Calculated properties

Within DFT-PBE, NbMoO5 in Amm2, no. 38 is found to have a largest O–ligand distance in the first coordination shell of 2.095 angstrom.

Within PET-OMAD-S (machine-learned potential), low-temperature trilithium arsenate is found to have an average volume per atom of 10.6 Å3/atom.